SevenNet-l3i5 (machine-learned potential) gives substitutional W on the Al site in B2 AlFe (1 in 16) a substitution energy of 0.8 eV.

r2SCAN+D3(BJ) gives a two-dimensional crystal of monoclinic ordered Zr₀.₅Ti₀.₅Se₂ (No. 12) (2 layers) a cleavage energy Ecl of 0.4 J/m².

HISS+SOC gives the (010) surface of CsBr3 (Pnma) (13.1 Å film) an E_vac − E_VBM of 7.2 eV.

HSE06 predicts that a neutral La-site vacancy in orthorhombic intermetallic La₂Ni₂Ga (No. 65) (30-atom cell, from the pure elements) (remark: doubtful: it includes the strain energy of another functional's geometry) has a formation energy E_f of 3.1 eV.